Calculated properties

At the DFT (LDA) level, La,Y-codoped t-Hf0.5Zr0.5O2 (P42/nmc) with 3.12% La and 3.12% Y on the cation sublattice and 1.56% of O sites vacant for charge compensation (0 GPa, Hf15Zr15LaYO63 quasirandom supercell, single configuration) (remark: not checked against measurements; the tetragonal cell is distorted, and is tetragonal only on average) shows a shortest edge of the pseudocubic cell of 5.059 Å, a middle edge of the pseudocubic cell of 5.060 Å and a longest edge of the pseudocubic cell of 5.120 Å.

According to r²SCAN ΔSCF on r²SCAN+rVV10 geometries, a C atom (bonded to H and 2 C, and to Ir of the surface; C-C 1.42 to 1.51 Å, C-surface Ir 2.17 Å; one of 3 alike) of intact adsorbed benzene on (2×2)-O_fcc/Ir(111) at θ_O = 0.25 (coverage 0.98 × 10¹⁴ cm⁻²) (remark: its lab check passed, but had no case like this; a bond of the surface opens) has a core-level C 1s binding energy (from the Fermi level, calibrated to one measured line) of 283.85 eV.